{"compound": "Y5RuAu4", "space_group": "#123", "method": "r²SCAN", "wavelength at the reflectance minimum [nm]": 410, "reflectance at the dip [%]": 30}
{"compound": "LiIr", "space_group": "#187", "method": "r²SCAN", "wavelength at the reflectance minimum [nm]": 660, "reflectance at the dip [%]": 39}
{"compound": "YMgCo2Ge2", "space_group": "#164", "method": "r²SCAN", "wavelength at the reflectance minimum [nm]": 400, "reflectance at the dip [%]": 31}
{"compound": "YNi2Te3", "space_group": "#11", "method": "r²SCAN", "wavelength at the reflectance minimum [nm]": 410, "reflectance at the dip [%]": 28}
{"compound": "Cu2GeTe2Se", "space_group": "#44", "method": "r²SCAN+rVV10", "wavelength at the reflectance minimum [nm]": 570, "reflectance at the dip [%]": 26}
{"compound": "Ca2Pd2Ag", "space_group": "#71", "method": "r²SCAN", "wavelength at the reflectance minimum [nm]": 620, "reflectance at the dip [%]": 47}
{"compound": "WCr4Ga", "space_group": "F-43m", "method": "r²SCAN", "wavelength at the reflectance minimum [nm]": 570, "reflectance at the dip [%]": 58}
{"compound": "MgAgSn", "space_group": "I4/mmm", "method": "r²SCAN", "wavelength at the reflectance minimum [nm]": 490, "reflectance at the dip [%]": 74}
{"compound": "CeRuSn", "space_group": "#12", "method": "r²SCAN", "wavelength at the reflectance minimum [nm]": 420, "reflectance at the dip [%]": 43}
{"compound": "ThPuP2", "space_group": "R-3m", "method": "r²SCAN", "wavelength at the reflectance minimum [nm]": 620, "reflectance at the dip [%]": 29}
{"compound": "La3Zn2In", "space_group": "P4/mmm", "method": "r²SCAN", "wavelength at the reflectance minimum [nm]": 640, "reflectance at the dip [%]": 57}
{"compound": "Ca2IrSi3", "space_group": "#69", "method": "r²SCAN", "wavelength at the reflectance minimum [nm]": 480, "reflectance at the dip [%]": 35}